Computed values

Q: What does PET-OMAD-S (machine-learned potential) give for ordered Mg₂Sn₀.₇₅Ge₀.₂₅ in Pm3̄m, no. 221?
A: The bulk modulus B is 40 GPa.

Task: estimate the PET-OMat-S (machine-learned potential) result for Ba₂IrPtO₆ in Fm3̄m, no. 225 (remark: not the ground state).
Answer: bulk modulus B 135 GPa

Task: estimate the PET-OMat-S (machine-learned potential) result for ordered ZnGe₀.₅Si₀.₅N₂ in I4̄2m, no. 121.
Answer: bulk modulus B 179 GPa

Task: estimate the MACE-MPA-0 (machine-learned potential) result for TaRuNiCu in I-4m2.
Answer: bulk modulus B 236 GPa

Q: What does GGA-PBEsol give for PdAu₂Zn in I4̄m2, no. 119?
A: The bulk modulus B is 170 GPa.

Q: What does PET-MAD-S 1.6 (machine-learned potential) give for LaPt₃P in P4mm, no. 99?
A: The bulk modulus B is 144 GPa.

Q: What does GGA-PBEsol give for SrIrNi in Imma, no. 74?
A: The bulk modulus B is 127 GPa.

Task: estimate the PET-OMAD-S+D3(BJ) (machine-learned potential) result for Ag₂HgSnSe₂S₂ in C2, no. 5.
Answer: bulk modulus B 55 GPa

Task: estimate the GGA-PBEsol result for Hg3SSe2 in I-4m2.
Answer: bulk modulus B 54 GPa

Task: estimate the GGA-PBEsol result for IrAlS in Pmn21.
Answer: bulk modulus B 153 GPa

Task: estimate the PET-OMAD-S (machine-learned potential) result for In₂Ga₂P₃Bi in R3m, no. 160.
Answer: bulk modulus B 58 GPa

Q: What does r²SCAN give for CaMn2NAs in Cmcm (remark: not the ground state; doubtful: it relaxed to a cell whose proportions differ from the given one's by over 8%)?
A: The bulk modulus B is 80 GPa.

Task: estimate the SevenNet-l3i5 (machine-learned potential) result for ZnSnCl6 in R-3.
Answer: bulk modulus B 29 GPa

Task: estimate the DFT-LDA result for Hf₂N₂Se in P6₃/mmc, no. 194.
Answer: bulk modulus B 183 GPa

Task: estimate the HSE result for Ti₆HfAl in P6̄m2, no. 187.
Answer: bulk modulus B 121 GPa

Task: estimate the GGA-PBEsol result for Cu3Sn4 in C2/m.
Answer: bulk modulus B 83 GPa

Q: What does PET-MAD-S 1.6 (machine-learned potential) give for ordered Al₀.₆In₀.₄P₀.₈Sb₀.₂ in P1, no. 1?
A: The bulk modulus B is 66 GPa.

Task: estimate the GGA-PBEsol result for Hf₂Nb₂CN₂ in Imm2, no. 44.
Answer: bulk modulus B 253 GPa

Q: What does GGA-PBEsol give for In2Al2AsBi3 in P3m1?
A: The bulk modulus B is 43 GPa.

Q: What does MACE-MPA-0 (machine-learned potential) give for Ba₂AlAsO₆ in Fm3̄m, no. 225?
A: The bulk modulus B is 156 GPa.

Task: estimate the HSE result for Be5Ti in P6/mmm.
Answer: bulk modulus B 133 GPa

Task: estimate the GGA-PBEsol result for K₂MgHfTe₄ in I4̄2m, no. 121.
Answer: bulk modulus B 20 GPa

Q: What does PET-OMat-S (machine-learned potential) give for SnNb2GaSb2 in P-4m2?
A: The bulk modulus B is 109 GPa.

Q: What does PET-MAD-S 1.6 (machine-learned potential) give for KCdYF₆ in P312, no. 149?
A: The bulk modulus B is 28 GPa.

Task: estimate the GGA-PBEsol result for Ba₄Ra₂As₃I₃ in P1̄, no. 2.
Answer: bulk modulus B 26 GPa

Q: What does PET-MAD-S 1.6 (machine-learned potential) give for Rb2NaLiSe2 in P-4m2?
A: The bulk modulus B is 23 GPa.

Q: What does GGA-PBEsol give for CaSnSb₂O₈ in Cmmm, no. 65 (remark: doubtful: it relaxed to a cell whose proportions differ from the given one's by over 8%)?
A: The bulk modulus B is 161 GPa.

Task: estimate the r²SCAN result for AgMnInS3 in P1.
Answer: bulk modulus B 59 GPa

Q: What does optPBE-vdW give for MgScNi in I4mm?
A: The bulk modulus B is 63 GPa.

Q: What does HSE give for HfCuAl in P4/nmm, no. 129?
A: The bulk modulus B is 117 GPa.

Q: What does GGA-PBEsol give for TiCo₂Al₂ in I4/mmm, no. 139?
A: The bulk modulus B is 153 GPa.

Task: estimate the PET-OMAD-S (machine-learned potential) result for ordered InP₀.₆Sb₀.₄ in R3m, no. 160.
Answer: bulk modulus B 53 GPa